DFT results

compound  functional  remark  rate per path of hopping along the step's foot (25 °C) [s⁻¹]  rate per path of hopping along the step's foot (100 °C) [s⁻¹]  rate per path of hopping along the step's foot (250 °C) [s⁻¹]  rate per path of hopping along the step's foot (400 °C) [s⁻¹]
a single Fe adatom at an A step (with a square microfacet) of Hf(0001)  transition-state theory on PBEsol  the same calculation in r2SCAN+rVV10 missed its lab check on barriers; a lower route may have been missed; functionals disagree on its spin  0.00074  1.1  4600  470000
a single Bi adatom at an A step (with a square microfacet) of Au(111)  transition-state theory on r2SCAN+rVV10  this method missed its lab check on barriers  2900  180000  1.9e+07  2.5e+08
a single Ta adatom at a close-packed step of V(110)  transition-state theory on PBEsol  the same calculation in r2SCAN+rVV10 missed its lab check on barriers; the adatom is metastable, as it's lower once it enters or rearranges the surface  8.4e+07  6.3e+08  6.2e+09  2.2e+10
single adatom of Ta at a step of type A (square microfacet) on Os(0001)  transition-state theory on RPBE with r2SCAN+rVV10's prefactor  the same calculation in r2SCAN+rVV10 missed its lab check on barriers  1.6e-07  0.0012  32  9000
a single Al adatom at an A step (with a square microfacet), with Ag in every second site of its edge, of Al(111)  transition-state theory on PBEsol with r2SCAN+rVV10's prefactor  the same calculation in r2SCAN+rVV10 missed its lab check on barriers; the adatom is metastable, as it's lower once it enters or rearranges the surface; the added element's arrangement is assumed  2.3e+06  4.4e+07  1.3e+09  8.8e+09
stepped Rh(100) surface with a single Fe adatom at a close-packed step  transition-state theory on RPBE with PBEsol's prefactor  the same calculation in r2SCAN+rVV10 missed its lab check on barriers  200  26000  6.6e+06  1.4e+08